First-principles data

crystal & system & method & remark & Gibbs energy barrier at 25 °C (largest rise from the reactants or any minimum reached first) [kJ/mol] \\
\hline
wet-etch step in which HF in water breaks the Si-O bond of the SiO$_{2}$ cluster model Si(OSiH$_{3}$)(OH)$_{2}$-OSiH$_{3}$ & no further explicit waters, etchant at 1 mol/L, an alternative to the lowest path found, associative path & ωB97M-V/C-PCM//B3LYP-D4 & this method missed its lab check & 104.7 \\